[GAM] hexagonal Ru₆TiW in P6̄m2, No. 187: theoretical energy gap = 0.00 eV
[AK13] monoclinic AlB₃Sb₄ in Cm, No. 8: theoretical energy gap = 0.59 eV